{"compound": "Cs2HfF6", "space_group": "Fm-3m", "method": "an optimally tuned hybrid with spin-orbit coupling", "computed energy band gap [eV]": 12.56}